DFT results

Within GGA-PBEsol, the (001) facet of Mn (manganese) in Fm-3m (7.0 Å film) (remark: doubtful) is found to have a DOS within ~0.2 eV of EF of 1.842 states/eV per atom. A 2D sheet of CuFeI₄ in P2/m (2 layers) was studied in rev-vdW-DF2, where its DOS within ~0.2 eV of EF equals 1.026 states/eV per atom, its spin polarization near EF equals -38.41 % and its largest local magnetic moment (spin contribution) equals 3.415 μ_B. LaNi₂As₂(100) surface in P4/nmm (6.4 Å film) was studied in GGA-PBE, where its DOS within ~0.2 eV of EF equals 0.689 states/eV per atom. The (100) surface of RuCoSi2 in P21 (13.7 Å film) was studied in GGA-PBE, where its DOS within ~0.2 eV of EF equals 0.517 states/eV per atom, its spin polarization near EF equals -8.68 % and its largest local magnetic moment (spin contribution) equals 0.528 μ_B. Within GGA-PBE, a (11-20)-oriented film of TaNbSi (about 8 Å thick, with Ge for the outermost Si) is found to have a DOS within ~0.2 eV of EF of 0.820 states/eV per atom. FeCoPd in I4mm was studied in GGA-PBEsol, where its DOS within ~0.2 eV of EF equals 0.850 states/eV per atom, its average vF equals 2.959 10⁵ m/s, its spin polarization near EF equals -65.45 % and its largest local magnetic moment (spin contribution) equals 2.843 μ_B. Within PBEsol+D3(BJ), the (100) facet of GaSb (gallium antimonide) in I-4m2 (16.3 Å film) (remark: doubtful) is found to have a DOS within ~0.2 eV of EF of 0.429 states/eV per atom. A sheet of TaSnSe4 in P2/m (1 layer) was studied in PBE+D3(BJ), where its DOS within ~0.2 eV of EF equals 0.424 states/eV per atom.